Simulation summary

[DFT-r2SCAN] CuMgInTe3 (space group Cm): electronic permittivity by r2SCAN = 8.46
[DFT-r2SCAN] BiB15Se16 (space group Cm, monoclinic): electronic permittivity by r2SCAN = 7.93
[DFT-r2SCAN] GaGeO3 (space group P-31m, trigonal): electronic permittivity by r2SCAN = 3.71
[DFT-r2SCAN] CuZn2InSe4 (space group I-42m): electronic permittivity by r2SCAN = 8.03
[DFT-r2SCAN] Ag2CuPSe4 (space group I-4, tetragonal): electronic permittivity by r2SCAN = 10.17
[DFT-r2SCAN] Ga2GeO5 (space group Pnnm): electronic permittivity by r2SCAN = 3.27
[DFT-r2SCAN] ordered Cd0.25Zn0.75S (space group P-43m, cubic): electronic permittivity by r2SCAN = 5.46
[DFT-r2SCAN] SrSc2O4 (space group Cmcm): electronic permittivity by r2SCAN = 4.21